Computed values

1. ordered Mg0.25Zn0.75Se [P-43m], selenium-site antimony, an ordered alloy: r2SCAN meta-GGA (remark: this charge state isn't settled) Bader charge of the Sb atom in charge state +1 -0.33 e